Simulation summary

When a V_O–H complex near the HfO2/GaN(0001) interface (0.8 Å into amorphous HfO2 from interface 1 (Ga face, (0001), of GaN)) is calculated with r2SCAN (remark: one site in one model; includes a wider rearrangement of the stack; a lower structure may be missing; not checked against measurements), the Eb (>0 bound) vs. interstitial H at 4.6 Å in a-HfO2, EF at mid-gap of GaN is 0.19 eV.